crystal  space group  theory  result
IrBr2Cl  No. 12  r²SCAN+rVV10 shifted to the HSE06 gap  direct absorption edge (α = 1 μm⁻¹) 3.12 eV; calculated E<sub>onset</sub> − E<sub>g</sub> 0.18 eV; direct absorption edge (α = 10 μm⁻¹) 3.34 eV; direct contribution to the absorption coefficient at 589 nm 0.00 per μm; maximum theoretical PV efficiency for a 0.5-micrometer-thick absorber (direct absorption only) 3.2 %
Ba<sub>2</sub>In<sub>5</sub>P<sub>5</sub>  Pnma, No. 62  r²SCAN+rVV10  average QTAIM charge of Ba 1.39 e; average QTAIM charge of In 0.68 e; average QTAIM charge of P -1.23 e
Sc3Cu3Ga8  Immm  r2SCAN  DOS at E<sub>F</sub> 0.37 per eV per atom
CuLa<sub>2</sub>O<sub>6</sub>Rh  R-3, No. 148  r2SCAN  copper site moment 0.80 μB; rhodium site moment 0.37 μB; oxygen site moment 0.12 μB